Calculated properties

8-formula-unit BaTiO$_3$ perovskite supercell with 2 Sr substituted for Ba and 2 Hf for Ti, stress-free monoclinic Cm structure, one SQS configuration by GGA-PBEsol (remark: not checked against measurements) -> lowest optical phonon frequency at q = 0 (40-atom cell, no non-analytic correction) 60 cm^-1, Gamma-point frequency of the top optical branch (40-atom cell, nonanalytic term omitted) 847 cm^-1
8-formula-unit BaTiO$_3$ perovskite supercell with 1 Ta substituted for Ti and 1 N for O, most stable ordering identified (Cm), optimized at zero stress by GGA-PBEsol (remark: not checked against measurements) -> lowest optical phonon frequency at q = 0 (40-atom cell, no non-analytic correction) 96 cm^-1, Gamma-point frequency of the top optical branch (40-atom cell, nonanalytic term omitted) 863 cm^-1
(Zn, Nb) co-doped SrHfO$_3$ perovskite (1 Zn and 2 Nb on Hf sites per 8 f.u.), energetically most favorable arrangement found, stress-free cell (P-1) by GGA-PBEsol (remark: not checked against measurements) -> lowest optical phonon frequency at q = 0 (40-atom cell, no non-analytic correction) 63 cm^-1, Gamma-point frequency of the top optical branch (40-atom cell, nonanalytic term omitted) 816 cm^-1